First-principles data

Within r2SCAN meta-GGA, NiAl (Pm-3m) (in compression along [100], other stresses relaxed) is found to have a Ni–Ni distance for the most elongated neighbor pair under 10% compressive strain of 2.976 angstrom.